WC gives Cu3Au-type Ni₃Pt an orbital moment of the most magnetic element of 0.022 μB.

DFT-r2SCAN predicts that tetragonal MoS₄Sr (I4₁/amd, No. 141) (+4.5% biaxial strain in the (001) plane) has a theoretical smallest direct gap of 1.466 eV.

DFT-PBEsol predicts that tetragonal CGa₂LaOs₂ (P4/mmm, No. 123) has an energy of formation of -0.3 eV/atom.

DFT (LDA) gives CuSiPS (R3m) a volume of 17 Å³/atom.

DFT-PBEsol gives tetragonal Co₃NiPd₂Sn₂ (P4̄m2, No. 115) an energy of formation of -0.1 eV/atom.

SevenNet-0 (machine-learned potential) gives orthorhombic AlB₃NP₃ (Amm2, No. 38) a lowest optical phonon at the zone centre (negative if imaginary) of 130.2 cm⁻¹.

r²SCAN+D3(BJ) predicts that orthorhombic C₁₂H₈O₄S₄ (C222₁, No. 20) (+2.4% biaxial strain in the (001) plane) has an energy relative to the unstrained cell of 1.831 meV/atom and a mean in-plane stress, positive in tension of 0.976 GPa.

DFT-r2SCAN gives trigonal O₈SnSrV₂ (P3̄m1, No. 164) (remark: doubtful: the cell's symmetry or starting geometry may have kept it from a lower structure) a lattice constant a of 5.570 Å.

SevenNet-l3i5 (machine-learned potential) predicts that TiAu6Ag (C2/m) has a shear modulus (Hill average) of 15.31 GPa, a Young's modulus (Hill average) of 44.23 GPa, a Poisson's ratio (Hill average) of 0.444, a longitudinal speed of sound in a polycrystal of 3.123 km/s, a transverse speed of sound in a polycrystal of 0.989 km/s and an elastic Debye temperature of 128.6 K.

GFN1-xTB (tight binding) gives orthorhombic AlAs₄Ga₅P₂ (Pmm2, No. 25) (remark: without LO-TO splitting) a top optical phonon of 347 cm-1.

HISS gives monoclinic F₆MgV (C2/m, No. 12) a largest spin moment on one atom of 0.833 μB.

DFT-PBEsol predicts that tetragonal Au₉MnNi₂ (P4/mmm, No. 123) has an energy of formation of 0.0 eV/atom.